{"compound": "orthorhombic CoIrGe₂", "space_group": "Pmn2₁, no. 31", "method": "DFT-LDA", "remark": "doubtful: it includes the strain energy of another functional's geometry", "mixing enthalpy with respect to Pnma CoGe and Pnma IrGe [meV/atom]": 21.06}